LDA gives Sr$_{2}$SeI$_{2}$ [R$\bar{3}$m] (on the lattice of Sr2TeI2) a Voigt–Reuss–Hill shear modulus of 7.94 GPa, a VRH Young's modulus of 18.92 GPa, a single-crystal elastic constant C11 of 34.04 GPa, a single-crystal elastic constant C12 of 5.93 GPa and a single-crystal elastic constant C13 of 4.00 GPa.
PET-OMat-S (machine-learned potential) predicts that NiZnAs [Pmn21] has a Debye temperature from elastic constants of 324.8 K.